First-principles data

With r2SCAN meta-GGA, we obtain for a F dopant on an O site paired with the O vacancy in rhombohedral lanthanum aluminate (in the lowest form on its migration path) (remark: rough, as the host's stress is far from linear; a rival form or path lies close; the pair may not be bound; not checked against measurements) a trace of the relaxation volume tensor for q = +1, E$_{F}$ at the VBM of -0.3 Å³ and a relaxation volume of the defect with charge +1, electron chemical potential at the CBM of -1.3 Å³.

With r2SCAN+rVV10, we obtain for a single-atom Ni adsorbate on free-standing puckered GeS monolayer a charge state with the lowest formation energy at midgap E$_{F}$ of 0.00 e.

With DFT (PBEsol), we obtain for the band of the rock of CH3 bonded to Al (the lower in wavenumber of 2 such; 2 modes per cell) at the reacting site after the step Hf-O-H* + AlMe3 → Hf-O-AlMe2* + CH4 (earlier: HfCl4 binds at O-H and loses Cl as HCl, then H2O replaces the grafted group's Cl with OH, releasing HCl (three times)) on α-cristobalite SiO2(101) with 4.9 single silanols per nm² (1.6 nm² cell) (remark: not checked against measurements; the product may have lower forms) an absolute IR intensity A per cell (E-field perpendicular to the surface) of 8.7 km/mol.

With HSE06 hybrid DFT, we obtain for Bi on Sc's site in ScAl7N8 (Cm) (an ordered alloy) (remark: spin-orbit coupling matters here, and is left out; the host's gap may be too narrow) a (+2/+1) CTL above the VBM of 2.30 eV, a (+2/+1) CTL below the CBM of 3.05 eV, a (+1/0) CTL above the VBM of 2.88 eV and a (+1/0) CTL below the CBM of 2.46 eV.

Calculations on an unsupported (100) nanosheet comprising 6 cationic layers of orthorhombic Pca21-Hf$_{0.5}$Zr$_{0.5}$O$_{2}$ (polar axis c, Hf and Zr in alternate planes, 1×2 cell, bare, doped with 1 Ce for Hf per 51 Å² cell, dopants in the second cation layer at the face with the lower vacuum level before doping) with r2SCAN+rVV10 (remark: not checked against measurements) yield a mean bond-vector displacement upon doping in cation plane 1, counted from the undoped film's higher-vacuum-level face of 0.00 Å, a mean bond-vector displacement upon doping in cation plane 2, counted from the undoped film's higher-vacuum-level face of 0.01 Å, a mean bond-vector displacement upon doping in cation plane 3, counted from the undoped film's higher-vacuum-level face of 0.02 Å, a mean bond-vector displacement upon doping in cation plane 4, counted from the undoped film's higher-vacuum-level face of 0.04 Å, a mean bond-vector displacement upon doping in cation plane 5, counted from the undoped film's higher-vacuum-level face of 0.10 Å and a mean bond-vector displacement upon doping in cation plane 6, counted from the undoped film's higher-vacuum-level face of 0.08 Å.

With HSE06 hybrid DFT, we obtain for a Ge dopant on an Y site paired with the O vacancy in cubic yttrium oxide (charge -2, spin 1/2, on the Y site with 6 O at a mean 2.28 Å, about C1 symmetry, nucleus: Y with 5 O at 2.23 to 2.29 Å, 3.24 Å from the atom with the most spin) (remark: the isotropic part lacks core polarization) a ⁸⁹Y isotropic hyperfine coupling constant of -9.36 MHz and a ⁸⁹Y uniaxial hyperfine constant (A∥ − a$_{iso}$)/2 of -1.54 MHz.

With DD-RSH-CAM, we obtain for a Ru interstitial in Al$_{2}$SbAs (P$\bar{4}$m2) (an ordered alloy) (remark: a lower state may be missing; spin-orbit coupling matters here, and is left out; less sure for a partly filled d or f shell; a charge may not be stable; this method missed its lab check) a (+2/+1) CTL above the VBM of 0.06 eV and a (+2/+1) CTL below the CBM of 1.36 eV.

With r2SCAN meta-GGA, we obtain for an O atom (bonded to 2 In and 1 Ga; 2.79 Å from the defect) at an O vacancy holding one H (charge -1; as H on metal; the missing O was bonded to 2 Ga and 1 Zn; nearest metals Ga at 1.5 Å, Ga at 1.5 Å, Zn at 2.0 Å, Zn at 3.8 Å and In at 3.8 Å) in non-crystalline InGaZnO$_{4}$ (remark: not checked against measurements; a learned potential made the glass; metals trap two of the electrons, and in HSE06 such forms are almost never as stable as charge +1; without the cell's charged background, about 0.2 eV higher per unit of positive charge; with the core hole its sign may differ) a ΔE$_{B}$(O 1s, initial state) with respect to the pristine-film O average of -0.35 eV and an initial-state oxygen 1s core-electron binding energy minus that of the same atom without the defect of -0.23 eV.